Calculated properties

Mg6ZnS7 in R-3m, -0.75% uniaxial strain along [0001] by DFT (PBE) → mean transverse strain 0.163 %
GeSSe in P3m1, -1% uniaxial strain along [11-20] by PBE+D3(BJ) → mean transverse strain 0.281 %
rhombohedral Li2TaNbO6 in R-3, #148, uniaxial strain ∥ [11-20]: +2% by DFT (PBEsol) → mean transverse strain -0.420 %
Ge5Si7 in P3m1, -2% uniaxial strain along [1-100] by DFT (PBEsol) → mean transverse strain 0.430 %